| formula | system | theory | remark | Cu 2p3/2 binding energy (referenced to the Fermi level, calibrated to one measured line) [eV] | Cu 2p3/2 core-level shift with respect to the substrate line [eV] |
|---|---|---|---|---|---|
| pristine copper (111) substrate | surface Cu atom (bonded to 9 Cu, and to N of the adsorbate; 0.1 Å above the adsorbate-free surface's top heavy atom; one of 2 alike) beside intact adsorbed MeNHNH2, areal coverage of 1.14 per square nanometer | RPBE ΔSCF on r2SCAN+rVV10 geometries | its lab check passed, but had no case like this | 932.55 | -0.26 |